Computed values

When Mo3TiTe8 (C2/m) is calculated with rev-vdW-DF2, the mean distance between the molybdenum site and the 6 closest atoms is 2.765 Å.

When MoSn2S4Se2 (C2/m) is calculated with r2SCAN+rVV10, the mean distance between the molybdenum site and the 6 closest atoms is 2.520 Å.

When Mo$_{2}$S$_{2}$SeTe (P2$_{1}$/m) is calculated with GGA-PBEsol, the mean distance between the molybdenum site and the 6 closest atoms is 2.527 Å.

We ran r²SCAN on RuMoCa2O6 (C2/m, #12) and found that its mean distance between the molybdenum site and the 6 closest atoms is 2.004 Å.

When ZrMoSe4 (P2/m) is calculated with r2SCAN+rVV10, the mean distance between the molybdenum site and the 6 closest atoms is 2.579 Å.

When AgMoP$_{2}$S$_{6}$ (P2/c) is calculated with r2SCAN+rVV10, the mean distance between the molybdenum site and the 6 closest atoms is 2.464 Å.

When Mg$_{2}$ZrMoN$_{4}$ (P2/m) is calculated with r²SCAN, the mean distance between the molybdenum site and the 6 closest atoms is 2.158 Å.

We ran GGA-PBEsol on MoV$_{3}$O$_{8}$ (P2/m) and found that its mean distance between the molybdenum site and the 6 closest atoms is 1.977 Å.